| formula | space group | case | functional | remark | work function [eV] |
|---|---|---|---|---|---|
| In₃Zr₃Sc | - | (0001) film, thickness ≈ 12 Å, indices referred to the ordered cell, Cd substituted for the outermost In | HISS | doubtful: this k-mesh is coarse for a metal | 4.05 |
| InPdMg₃ | - | (001) film, thickness ≈ 9 Å, indices referred to the ordered cell, Tl substituted for the outermost In | hybrid DFT (HSE06) | doubtful | 3.93 |
| (110)-oriented Pd₂ScY surface | #123 | 7.1 Å thick film | DFT (r2SCAN) | - | 3.38 |
| (100)-oriented FeMnCaGe₂ surface | #119 | 5.8 Å thick film | HSE12s | doubtful | 3.68 |